Crystal; Symmetry; Case; Method; Remark; Substitution energy [eV]
tetragonal FeCoPd2P2 (iron cobalt palladium phosphide); P-4m2; Li-on-Pd substitution (Li_Pd), on 1 of 8 sublattice sites; AM05; doubtful: it includes the strain energy of another functional's geometry; -0.25